Compound	System	Functional	Remark	Result
a-HfO$_{2}$ with a surface OH coverage of 6.7 per nm²	reaction O-H* + Hf(NMe2)4 → O-Hf(NMe2)3* + HNMe2 (Hf(NMe2)4 = tetrakis(dimethylamido)hafnium) at a full inhibitor layer of isopropanol (bound by iPrOH + OH* → C3H7O* + H2O; 5.0 per nm²), less one molecule per cell,, 1.19 nm² supercell, gas pressure 10 Pa	transition-state theory on ωB97M-V//r²SCAN+rVV10	not checked against measurements; one patch of a glass that a learned potential made; with estimated vibrations	log10(net TOF / s⁻¹) at 150 °C, without competing reactions -24.8; log10(net TOF / s⁻¹) at 250 °C, without competing reactions -21.1; log10(net TOF / s⁻¹) at 350 °C, without competing reactions -18.6
W(110) (clean surface)	tetrakis(dimethylamido)hafnium adsorbed on a full inhibitor layer of imidazole (bound by imidazole → C3H3N2* + ½ H2; 6.1 per nm²), supercell area of 1.48 nm²	rev-vdW-DF2//r²SCAN+rVV10	not checked against measurements	non-dissociative adsorption energy (negative if bound) -0.59 eV